| Compound | System | Method | Product-state bond length of the newly formed B–Si bond [Å] | Product-state bond length of the newly formed H–Si bond [Å] |
|---|---|---|---|---|
| biaxially strained (+1.5%) clean Si(001)-(2×1) | reaction BH3(g) → BH2* + H* (dissociative adsorption) at the two atoms of one dimer (bare Si and bare Si), 2.44 nm² supercell | r2SCAN+rVV10 | 1.95 | 1.50 |